DFT results

At the GGA-PBE level, a neutral oxygen vacancy (VO) in ceria (CeO2) in Fm-3m (24-atom host supercell, Ce-rich regime) shows an energy of formation of -1.69 eV.

According to optB86b-vdW, a neutral arsenic vacancy (VAs) (site 3 of 3) in ordered AlP0.5As0.5 in Cm (48-atom simulation cell, with respect to the elemental phases) (remark: doubtful: it includes the strain energy of another functional's geometry) has an energy of formation of 3.72 eV.

According to GGA-PBE, a neutral manganese vacancy (VMn) in cesium manganese iodide (CsMnI3) in P6_3/mmc (30-atom simulation cell, with respect to the elemental phases) (remark: doubtful) has an energy of formation of 1.66 eV.

According to AM05, a neutral C interstitial in Au in Fm-3m (27-atom cell, from the pure elements) (remark: doubtful: it includes the strain energy of another functional's geometry) has an energy of formation of 3.80 eV.